When Rb2KTlI4 [P2/m] (-2.4% uniaxial strain along [100]) is calculated with DFT-PBEsol, the calculated VBM–CBM gap is 3.32 eV.
We ran PET-MAD-S 1.6 (machine-learned potential) on Hg2Zn2Se3Te [Cm] (remark: without LO-TO splitting) and found that its highest Γ-point phonon frequency is 210 cm^-1.
When trigonal Ta2C (tantalum carbide) [#162] is calculated with hybrid DFT (HSE06), the density of states within about 0.4 eV of the Fermi energy is 0.285 states/eV per atom and the maximum zone-centre phonon frequency ω_max of the modelled cell is 702.4 cm^-1.
When rhombohedral La2CrCoO6 (lanthanum chromium cobalt oxide) [#148] is calculated with hybrid DFT (HSE06), the m_e* is 1.53 mₑ.